formula & space group & theory & remark & E$_{form}$ [eV per atom] \\
\hline
Cs2 F6 Mn1 V1 & Fm$\bar{3}$m & HSE06 & - & -3.00 \\
Cd2 In2 O5 & R3m & r²SCAN & - & -1.50 \\
Ag1 Au1 Bi2 In2 & F222 & HSE06 & doubtful: it relaxed to a cell whose proportions differ from the given one's by over 8% & -0.01 \\
Na2Li2Zn2SeS3 & Cm & r²SCAN & - & -1.23 \\